Q: What does DFT (r2SCAN) give for the ScReAl (031) surface (space group No. 74)?
A: The surface energy is 2.0 J/m2.

Q: What does DFT (r2SCAN) give for the Pb16Zr12Ti3RuO48 (101) surface (space group No. 1)?
A: The surface energy is 0.8 J/m2.

Q: What does DFT (r2SCAN) give for the Sc16CrAl47 (101) surface (space group No. 139)?
A: The surface energy is 1.4 J/m2.

Q: What does DFT (r2SCAN) give for the Ba3Fe3N5 (01-2) surface (space group No. 2)?
A: The surface energy is 0.5 J/m2.

Task: estimate the DFT (r2SCAN) result for the Mg3ZnS4 (210) surface (space group No. 215).
Answer: surface energy 0.9 J/m2

Q: What does DFT (r2SCAN) give for the Mn5Al (012) surface (space group No. 10) (remark: perhaps lowered by a distortion)?
A: The surface energy is 1.8 J/m2.

Q: What does r2SCAN+rVV10 give for the Ba2ZnAs2 (010) surface (space group No. 72)?
A: The surface energy is 0.5 J/m2.

Q: What does DFT (r2SCAN) give for the (001) surface of Mg3NiGa3 (space group C2/m) (no spin)?
A: The surface energy is 0.9 J/m2.